DFT results

formula  space group  system  method  remark  result
the reaction Cu(CF3C(O)CC(CF3)O)(vtms)* → Cu(vtms)* + CF3C(O)CC(CF3)O* on Cu(111)  -  vtms: vinyltrimethylsilane, SiC5H12  harmonic transition-state theory on optB88-vdW//rev-vdW-DF2  the same calculation in rev-vdW-DF2 missed its lab check on barriers; no saddle was found on the path  log10 of the forward rate constant in s⁻¹ (200 °C) 10.7; log10 of the forward rate constant in s⁻¹ (300 °C) 11.3; log10 of the forward rate constant in s⁻¹ (400 °C) 11.7
Ba₂MgIr₄Ge₄  #63  r2SCAN structure, axes b < a < c  LAK  -  ballistic conductance per area (across the (001) plane) 0.276 ×10¹⁵ S/m²; ballistic conductance per area (across the (100) plane) 0.264 ×10¹⁵ S/m²; ballistic conductance per area (across the (010) plane) 0.0826 ×10¹⁵ S/m²; ballistic conductance per area (across the (110) plane) 0.159 ×10¹⁵ S/m²; ballistic conductance per area (across the (101) plane) 0.272 ×10¹⁵ S/m²; ballistic conductance per area (across the (011) plane) 0.161 ×10¹⁵ S/m²
a-InGaZnO₄ at a low density of 5.53 g/cm³  -  O atom (bonded to 2 In and 1 Ga; 3.35 Å from the defect) at an O vacancy holding one H (charge +1; as H on metal; the missing O was bonded to 1 In and 2 Ga; nearest metals Ga at 1.7 Å, In at 2.2 Å, Ga at 2.5 Å, Zn at 3.0 Å and Ga at 3.5 Å)  LAK on r2SCAN geometries  such values missed their lab check; a learned potential made the glass  quadrupole coupling C_Q of ¹⁷O 4.15 MHz
NH3 adsorbed on bare Ir(111)  -  coverage 0.98 per nm², intact  r2SCAN+rVV10  -  shortest bond from adsorbate N to surface Ir 2.14 Å; largest change in N-H bond length on adsorption 0.003 Å
cleavage of hydrogen from surface-bound CH₃CH(CH₃)NH, with CH₃CH(CH₃)N and H both staying adsorbed, on NiSi₂(111) terminated by silicon  -  -  harmonic transition-state theory on r2SCAN+rVV10//rev-vdW-DF2  the same calculation in rev-vdW-DF2 missed its lab check on barriers  log10 of the forward rate constant in s⁻¹ (200 °C) -5.2; log10 of the forward rate constant in s⁻¹ (300 °C) -2.1; log10 of the forward rate constant in s⁻¹ (400 °C) 0.1; log10 of the backward rate constant in s⁻¹ (300 °C, per site at unit coverages) 7.9
LaIrAs  I41md  r2SCAN structure  r2SCAN + Boltzmann transport with a constant mean free path  this method missed its lab check; a component's sign depends on the scattering that is assumed  ordinary weak-field Hall coefficient at 295 K (negative if electron-like) (field along a) 3.57 ×10⁻¹⁰ m³/C; ordinary weak-field Hall coefficient at 295 K (negative if electron-like) (field along c) 0.629 ×10⁻¹⁰ m³/C; ordinary weak-field Hall coefficient at 295 K (negative if electron-like) (averaged over directions) 2.59 ×10⁻¹⁰ m³/C
cleavage of hydrogen from surface-bound AlH(CH₃)Br, with Al(CH₃)Br and H both staying adsorbed, on Al₃Ta(110) terminated by aluminum  -  -  rev-vdW-DF2  this method missed its lab check; the top lies below the separated reactants or products  activation barrier from the adsorbed reactant 0.45 eV; energy of the transition state relative to the gas-phase reactant -1.60 eV
ScF3(100) at its sixfold site  -  reaction ScCl2* + F* + SiCl4(g) → ScCl3* + SiFCl3(g) at a top Sc atom (originally bonded to 6 F), 1.62 nm² cell  RPBE//r2SCAN+rVV10  not checked against measurements; a state may be metastable  reaction energy of the ligand's uptake 0.40 eV